DFT results

Within r2SCAN, Mg2Bi3SbO12 (space group #35) is found to have a mean nearest-neighbour (NN) distance of antimony for a coordination number of 6 of 1.998 Å.

Bi2Sb2Se3Te3 (space group #12) was studied in r²SCAN+D3(BJ), where its mean nearest-neighbour (NN) distance of antimony for a coordination number of 6 equals 2.996 Å and its mean nearest-neighbour (NN) distance of bismuth for a coordination number of 6 equals 3.050 Å.

Ge2Sb2S5 (space group #8) was studied in r2SCAN, where its mean nearest-neighbour (NN) distance of antimony for a coordination number of 6 equals 2.769 Å.

GaScSb2SeTe5 (space group Pm) was studied in PBE, where its mean nearest-neighbour (NN) distance of antimony for a coordination number of 6 equals 3.065 Å and its mean nearest-neighbour (NN) distance of scandium for a coordination number of 6 equals 2.951 Å.

Within PBEsol, Sn4In3SbSe10 (space group #6) is found to have a mean nearest-neighbour (NN) distance of antimony for a coordination number of 6 of 2.873 Å and a mean nearest-neighbour (NN) distance of indium for a coordination number of 6 of 2.832 Å.

Ge2Sb2Te5 (space group Cm) was studied in PBEsol, where its mean nearest-neighbour (NN) distance of antimony for a coordination number of 6 equals 3.030 Å.

Within PBE+D3(BJ), BiSb2AsSeTe5 (space group #8) is found to have a mean nearest-neighbour (NN) distance of antimony for a coordination number of 6 of 3.065 Å and a mean nearest-neighbour (NN) distance of arsenic for a coordination number of 6 of 2.891 Å.